Simulation summary

crystal & symmetry & system & theory & remark & result \\
\hline
Ti5Si3 & P63/mcm & In migration by the interstitial mechanism & optB86b-vdW on r2SCAN geometries & not checked against measurements; a structure wasn't relaxed in its final electronic state & migration barrier (along [001]) 2.24 eV; upper bound on the migration barrier (in all three dimensions) 5.10 eV; solution energy at the highest saddle (against bulk In) 3.89 eV; energy of the true interstitial above the lowest form, where it takes a host atom's site 0.98 eV; migration barrier as a true interstitial, never resting on a host atom's site 1.26 eV \\
TaSi$_2$ & P6$_2$22, no. 180 & vacancy-assisted Ir migration, on Ta's site, paired with a vacancy of Ta & RPBE on r2SCAN geometries & not checked against measurements; an upper bound; a lower path may be missing; activation energies built on it missed their lab check & migration barrier (in all three dimensions) 5.55 eV; top of the highest hop in which the guest moves (above the lowest guest-vacancy pair) 4.00 eV \\